| formula | symmetry | system | theory | remark | result |
|---|---|---|---|---|---|
| palladium cobalt germanide PdCoGe | P4/nmm, #129 | - | DFT (PBEsol) | - | DOS within ~0.4 eV of E$_{F}$ 0.950 states/eV per atom; spin polarisation near the Fermi level -38.90 %; maximum atom-resolved spin moment 0.458 μB |
| molybdenum boride Mo$_{3}$B$_{2}$ | P4/mbm, #127 | Pd dopant on a Mo site (6-fold site), 1 in 18 | DFT (r2SCAN) | - | DOS within ~0.4 eV of E$_{F}$ 0.469 states/eV per atom |
| magnesium yttrium rhodium phosphide MgY$_{2}$Rh$_{4}$P$_{3}$ | C222, #21 | Zr dopant on an Y site, 1 in 6 | DFT (PBEsol) | doubtful: it relaxed to a cell whose proportions differ from the given one's by over 8% | DOS within ~0.4 eV of E$_{F}$ 0.471 states/eV per atom |
| CaC6 | P63/mmc | - | r2SCAN+D4 | - | DOS within ~0.4 eV of E$_{F}$ 0.196 states/eV per atom |
| CaMg2Pt | Pnma | In substituting for Mg, 1 in 16 | OFR2 | - | DOS within ~0.4 eV of E$_{F}$ 0.471 states/eV per atom |
| barium strontium rhodium germanide BaSrRhGe | R3m, #160 | - | r2SCAN+SOC | - | DOS within ~0.4 eV of E$_{F}$ 0.892 states/eV per atom |
| hafnium silicide Hf$_{3}$Si$_{2}$ | P4/mbm, #127 | Ir dopant on a Si site, 1 in 12 | MGGAC | - | DOS within ~0.4 eV of E$_{F}$ 0.609 states/eV per atom |
| titanium tungsten molybdenum carbide Ti$_{2}$WMoC$_{3}$ | P1, #1 | Hf dopant on a Ti site (site 2 of 2), 1 in 8 | DFT (PBEsol) | - | DOS within ~0.4 eV of E$_{F}$ 0.357 states/eV per atom |